Simulation summary

Calculations on an O atom (of a hydroxyl; neighbours Ga at 1.90 Å (which has 4 O), In at 2.27 Å (6 O), In at 2.35 Å (6 O); H at 0.972 Å; 0.97 Å from the defect) at interstitial H (charge +1; as a hydroxyl; nearest metals Ga at 2.3 Å, In at 2.6 Å, Ga at 2.7 Å, In at 2.9 Å and In at 2.9 Å) in amorphous In-Ga mixed oxide with a molar In-to-Ga ratio of 1:5 with r2SCAN with half a core hole (remark: such values missed their lab check; a learned potential made the glass) yield an O K-edge absorption onset shift relative to the same atom without the defect of 2.38 eV and a shift in the center of gravity of the O K-edge absorption relative to the same atom without the defect of 1.47 eV.